Simulation summary

amorphous In-Zn-O with In:Zn = 1:3, O atom (bonded to 1 In and 3 Zn; 3.97 Å from the defect) at interstitial H (charge -1; as a hydroxyl; nearest metals Zn at 2.5 Å, In at 2.5 Å, Zn at 2.6 Å, In at 2.7 Å and Zn at 2.7 Å); LAK on r2SCAN geometries (remark: such values missed their lab check; a learned potential made the glass; it may ionize in a larger cell; metals trap two of the electrons, and in HSE06 such forms are almost never as stable as charge +1); oxygen-17 quadrupolar coupling C_Q -2.49 MHz
amorphous In-Ga-Zn-O (In:Ga:Zn = 3:2:1), O atom (bonded to 1 In, 2 Ga and 1 Zn; 2.45 Å from the defect) at interstitial H (charge -1; as H on metal; nearest metals Ga at 1.7 Å, In at 2.1 Å, In at 2.1 Å, In at 2.9 Å and Ga at 3.2 Å); r2SCAN (remark: such values missed their lab check; a learned potential made the glass; usually not the lowest form at this charge); oxygen-17 quadrupolar coupling C_Q 2.42 MHz; quadrupole asymmetry parameter η 0.13
amorphous In-Ga-Zn-O (In:Ga:Zn = 2:1:2), O atom (bonded to 2 In, 1 Ga and 1 Zn; 3.51 Å from the defect) at interstitial H (charge -1; as a hydroxyl; nearest metals Zn at 2.5 Å, In at 2.8 Å, In at 3.0 Å, In at 3.1 Å and Zn at 3.2 Å); r2SCAN (remark: such values missed their lab check; a learned potential made the glass; metals trap two of the electrons, and in HSE06 such forms are almost never as stable as charge +1); oxygen-17 quadrupolar coupling C_Q -1.81 MHz; quadrupole asymmetry parameter η 0.87
amorphous In-Ga-Zn oxide (In:Ga:Zn = 1:3:2), O atom (bonded to 2 Ga and 1 Zn; 2.89 Å from the defect) at an O vacancy with one H 3.8 Å away (charge -1; as H on metal; the missing O was bonded to 3 Ga; the metals nearest to the vacant site are Ga at 1.4 Å, In at 2.1 Å, Zn at 2.4 Å, Ga at 3.3 Å and Ga at 3.4 Å); r2SCAN (remark: such values missed their lab check; a learned potential made the glass; metals trap two of the electrons, and in HSE06 such forms are almost never as stable as charge +1); oxygen-17 quadrupolar coupling C_Q 5.14 MHz; quadrupole asymmetry parameter η 0.48
amorphous In-Ga-Zn-O (In:Ga:Zn = 5:1:3), O atom (bonded to 3 In and 1 Zn; 2.50 Å from the defect) at interstitial H (charge +1; as a hydroxyl; nearest metals In at 2.6 Å, In at 2.6 Å, In at 2.7 Å, In at 2.7 Å and In at 2.8 Å); LAK on r2SCAN geometries (remark: such values missed their lab check; a learned potential made the glass); oxygen-17 quadrupolar coupling C_Q -1.81 MHz
amorphous In-Ga-Zn oxide (In:Ga:Zn = 1:4:1), O atom (bonded to 1 In and 2 Ga; 3.55 Å from the defect) at interstitial H (charge -1; as H on metal; nearest metals Ga at 1.6 Å, Ga at 1.6 Å, Ga at 2.5 Å, Ga at 3.1 Å and Ga at 3.3 Å); r2SCAN (remark: such values missed their lab check; a learned potential made the glass; usually not the lowest form at this charge; includes a lasting rearrangement of the glass); oxygen-17 quadrupolar coupling C_Q 5.48 MHz; quadrupole asymmetry parameter η 0.55
amorphous In-Ga-O with In:Ga = 1:2, O atom (bonded to 2 In and 1 Ga; 3.76 Å from the defect) (the lower in coupling of 2 such) at interstitial H (charge +1; as a hydroxyl; nearest metals Ga at 2.2 Å, Ga at 2.4 Å, Ga at 2.5 Å, In at 2.9 Å and Ga at 3.3 Å); LAK on r2SCAN geometries (remark: such values missed their lab check; a learned potential made the glass); oxygen-17 quadrupolar coupling C_Q 4.43 MHz
amorphous In-Ga-Zn oxide (In:Ga:Zn = 1:3:6), O atom (bonded to 1 Ga and 3 Zn; 3.73 Å from the defect) at interstitial H (charge -1; as a hydroxyl; nearest metals Zn at 2.6 Å, Zn at 2.7 Å, Zn at 2.9 Å, Ga at 3.0 Å and In at 3.2 Å); LAK on r2SCAN geometries (remark: such values missed their lab check; a learned potential made the glass; it may ionize in a larger cell; metals trap two of the electrons, and in HSE06 such forms are almost never as stable as charge +1); oxygen-17 quadrupolar coupling C_Q 2.91 MHz
amorphous In-Zn-O with In:Zn = 5:1, O atom (bonded to 3 In at 2.07 to 2.15 Å), quenched sample no. 6, free of defects; r2SCAN with semicore states (remark: such values missed their lab check; a learned potential made the glass); oxygen-17 quadrupolar coupling C_Q 4.09 MHz
amorphous In-Ga-Zn-O (In:Ga:Zn = 2:3:1), O atom (bonded to 1 In and 2 Ga; 3.38 Å from the defect) at an O vacancy holding one H (charge -1; as H on metal; the missing O was bonded to 2 In and 2 Ga; nearest metals In at 1.6 Å, In at 2.1 Å, Ga at 2.2 Å, Ga at 2.3 Å and Zn at 3.4 Å); r2SCAN (remark: such values missed their lab check; a learned potential made the glass; metals trap two of the electrons, and in HSE06 such forms are almost never as stable as charge +1; the sign means little, as η is near 1); oxygen-17 quadrupolar coupling C_Q -4.92 MHz; quadrupole asymmetry parameter η 0.93
glassy In2O3, O atom (bonded to 4 In; 3.95 Å from the defect) at an O vacancy holding two H (charge +2; as one H on metal and a hydroxyl; the missing O was bonded to 4 In; nearest metals In at 2.1 Å, In at 2.1 Å, In at 2.4 Å, In at 2.6 Å and In at 3.5 Å); LAK on r2SCAN geometries (remark: such values missed their lab check; a learned potential made the glass); oxygen-17 quadrupolar coupling C_Q 2.50 MHz
amorphous In-Ga-Zn oxide (In:Ga:Zn = 10:1:1), O atom (bonded to 3 In at 2.06 to 2.12 Å) (the lower in coupling of 2 such), defect-free, quenched sample 6; r2SCAN with semicore states (remark: such values missed their lab check; a learned potential made the glass); oxygen-17 quadrupolar coupling C_Q 4.38 MHz